Computed values

compound & space group & functional & remark & net magnetization [μB per atom] \\
\hline
orthorhombic hafnium manganese germanide (HfMnGe) & Pnma & DFT (r2SCAN) & - & 0.00 \\
rhombohedral scandium tungsten oxide (Sc$_{6}$WO$_{12}$) & R$\bar{3}$ & DFT (r2SCAN) & - & 0.00 \\
trigonal NdSiBr & P$\bar{3}$m1 & hybrid DFT (HSE06) & 4f moments left out & 0.00 \\
monoclinic sodium triniobate (NaNb$_{3}$O$_{8}$) & P2$_{1}$/c & DFT (r2SCAN) & - & 0.00 \\